First-principles data

4H-carborundum, complex formed by a silicon vacancy and substitutional sulfur on the carbon site (VSi–SC), 4H polytype, charge 0, spin 1, on the hexagonal site of C and the hexagonal site of Si, about Cs symmetry, nucleus: Si with 4 C at 1.83 to 1.91 Å, 1.83 Å from the atom with the most spin, mean of 2 alike, the lower in isotropic coupling's size of 2 such by DFT-HSE06 (remark: the isotropic part lacks core polarization) => ²⁹Si HFC A_xx (principal value of smallest magnitude) 11.5 MHz, ²⁹Si principal hyperfine coupling constant (intermediate in magnitude) 12.4 MHz, ²⁹Si HF tensor principal value A_ii (largest in magnitude) 13.1 MHz
β-trisilicon tetranitride, silver interstitial (Ag_{i}), charge -2, spin 1/2, about Cs symmetry, nucleus: Si with 4 N at 1.80 to 1.92 Å and 1 Si at 2.37 Å, with the most spin, mean of 2 alike by DFT-HSE06 (remark: this charge is never the stable one; the isotropic part lacks core polarization) => ²⁹Si HFC A_xx (principal value of smallest magnitude) -123 MHz, ²⁹Si principal hyperfine coupling constant (intermediate in magnitude) -127 MHz, ²⁹Si HF tensor principal value A_ii (largest in magnitude) -193 MHz